DFT results

## TiN(100) (clean surface), reaction [C2H5O]* + MoO2Cl2 → Cl* + [C2H5O]MoO2Cl at a full inhibitor layer of ethanol (bound by EtOH → C2H5O* + ½ H2; 6.7 per nm²), 1.78 nm² cell, gas at 10 Pa
transition-state theory on r2SCAN+rVV10 results
remark: not checked against measurements; with estimated vibrations
log10 of the reverse rate constant in s⁻¹ (400 °C): 9.8
log10 of the reaction probability per collision (400 °C): -12.0

## native oxide of molybdenum, modeled as amorphous MoO₃ with 4.1 OH per nm², reaction MoF6 → MoF5* + F* (with one of the surface's OH pulled off it and onto the Mo, so that the unit has no bond to the surface), 1.46 nm² cell, gas at 10 Pa
transition-state theory on rev-vdW-DF2//r2SCAN+rVV10 results
remark: this method missed its lab check on sticking probabilities; a product has no bond to the surface, and might desorb; from a constrained structure, not a true saddle; one patch of a glass that a learned potential made; with estimated vibrations
log10 of the reverse rate constant in s⁻¹ (250 °C): 7.3

## amorphous Si₃N₄ film surface with NH₂ and NH site densities of 4.3 and 4.3 nm⁻², respectively, reaction [C5H7O2]* + Mo(C6H6)2 → [C5H7O2]Mo(C6H6)* + C6H6 at a full inhibitor layer of acetylacetone (enol) (bound by Hacac + NH2* → C5H7O2* + NH3; 3.4 per nm²), 1.16 nm² cell, gas at 10 Pa
transition-state theory on rev-vdW-DF2//r2SCAN+rVV10 results
remark: not checked against measurements; from a constrained structure, not a true saddle; its edge-sharing tetrahedra may be unusually reactive; one patch of a glass that a learned potential made; the slab has a lower form; the top may be a constrained point on the way into the layer; with estimated vibrations
log10 of the reverse rate constant in s⁻¹ (250 °C): 8.7

## bare Mo(110), reaction C6H17N2Si* + H2 → SiMe2(NMe2)2 + H* at a full inhibitor layer of bis(dimethylamino)dimethylsilane (bound by SiMe2(NMe2)2 → SiC6H17N2* + ½ H2; 2.0 per nm²), 1.54 nm² cell, gas at 10 Pa
transition-state theory on r2SCAN+rVV10 results
remark: this method missed its lab check on layers' densities and losses; a barrierless path may exist; a higher saddle may lie on the way
log10 of the reverse rate constant in s⁻¹ (250 °C): 10.6
log10 of the reaction probability per collision (250 °C): -1.9

## bare (111) face of copper, reaction Hf(NMe2)4 → C8H23HfN4* + H* (by C-H scission; Hf(NMe2)4 = tetrakis(dimethylamido)hafnium) at a full inhibitor layer of CF3COOH (bound by CF3COOH → C2O2F3* + ½ H2; 6.1 per nm²), 1.48 nm² cell, gas at 10 Pa
transition-state theory on rev-vdW-DF2//r2SCAN+rVV10 results
remark: not checked against measurements; a higher saddle may lie on the way; a product has no bond to the surface, and might desorb; a surface atom is drawn up, over an unknown barrier; an unconfirmed saddle; the inhibitors move aside, over an unknown barrier; with estimated vibrations
log10 of the reverse rate constant in s⁻¹ (250 °C): -8.5

## bare (110) face of tungsten, reaction MoCl5 → MoCl4* + Cl* at a full inhibitor layer of 2,2,6,6-tetramethyl-3,5-heptanedione (enol) (bound by Hthd → C11H19O2* + ½ H2; 1.3 per nm²), less one molecule per cell,, 1.48 nm² cell, gas at 10 Pa
transition-state theory on rev-vdW-DF2//r2SCAN+rVV10 results
remark: not checked against measurements; an unconfirmed saddle; other bonds change too; with estimated vibrations
log10 of the reverse rate constant in s⁻¹ (400 °C): 6.7

## amorphous Ta₂O₅ with 4.7 OH per 100 Å² of surface, reaction [C4H9S]* + MoCl5 → Cl* + [C4H9S]MoCl4 at a full inhibitor layer of butanethiol (bound by BuSH + OH* → C4H9S* + H2O; 3.1 per nm²), 1.27 nm² cell, gas at 10 Pa
transition-state theory on HSE06-D3(BJ)//r2SCAN+rVV10 results
remark: not checked against measurements; a higher saddle may lie on the way; from a constrained structure, not a true saddle; in the adsorbed product the ligand only bridges to the surface; one patch of a glass that a learned potential made; the products lie above the transition state; the slab has a lower form; with estimated vibrations
log10 of the reverse rate constant in s⁻¹ (400 °C): 12.3

## hydroxylated m-ZrO₂(1̄11), bridging OH coverage 4.5 nm⁻², reaction Hf(NO3)4 → Hf(NO3)3* + NO3*, 1.33 nm² cell, gas at 10 Pa
transition-state theory on ωB97M-V//r2SCAN+rVV10 results
remark: r2SCAN+rVV10 missed its lab check on sticking probabilities; a higher saddle may lie on the way
log10 of the reverse rate constant in s⁻¹ (250 °C): 7.4